orthorhombic N2SiZn (Pna21), under +1.8% shear between [100] and [010]
functional: HSE06
calculated band gap: 4.83 eV

LiMn2P2Yb (P-3m1)
functional: PBEsol
remark: not the ground state; doubtful
bulk modulus: 126 GPa

Ag6AlIn (P4/mmm)
functional: WC
density of states within about 0.2 eV of the Fermi level: 0.258 states/eV per atom

CdPb4SeTe4 (I4/mmm)
functional: r²SCAN
lattice constant a: 4.581 Å
lattice constant c: 31.49 Å
density: 7.691 g/cm³
mean distance to the nearest neighbour: 2.990 Å

Br6K2Si (I4/m)
functional: PBEsol
lowest optical phonon at the zone centre (negative if imaginary): 22.95 cm⁻¹
mean electronic relative permittivity: 3.537
reflectance at 589 nm: 14.06 %
refractive index at 589 nm: 2.199
extinction coefficient at 589 nm: 0.040
refractive index at 193 nm: 3.001

GaSiSnY (P4/mmm)
functional: r²SCAN
formation energy: -0.38 eV/atom

CaPb4Te5 (I4/m)
functional: SCAN
median energy of the optical transitions: 2.329 eV

NNi8 (Fm-3m), ε_[001] = +0.5%, uniaxial
functional: PBEsol+SOC
magnetic moment: 0.25 μB/atom